DFT results

## LaCoAl2 [Cmcm]
DFT-r2SCAN results
states at the Fermi level per eV per atom of its element (La 5d): 0.46
states at the Fermi level per eV per atom of its element (La 4f): 0.051
states at the Fermi level per eV per atom of its element (Co 3d): 0.47
states at the Fermi level per eV per atom of its element (Al 3p): 0.25

## PdSiSe [Pca21]
DFT-r2SCAN results
electron density of states mass: 0.35 m_e
effective density of conduction states at 300 K: 5.1e+18 per cm³
distance to the next conduction band: 0.68 eV
hole mass: 0.38 m_e
hole density of states mass: 1.0 m_e
effective density of valence states at 300 K: 2.7e+19 per cm³

## FrHg3F9 [P6/mmm]
DFT-r2SCAN results
reflectance (450 nm): 6 %
reflectance (550 nm): 16 %
reflectance (633 nm): 28 %
reflectance (650 nm): 29 %

## CuNiSeS [R3m]
DFT-r2SCAN results
plasma frequency: 3.37 eV
rms Fermi velocity: 3.39 ×10⁵ m/s
resistivity times mean free path: 15.6 ×10⁻¹⁶ Ω m²
lowest plasma frequency: 2.17 eV
highest plasma frequency: 3.83 eV
resistivity times mean free path along best axis: 12.4 ×10⁻¹⁶ Ω m²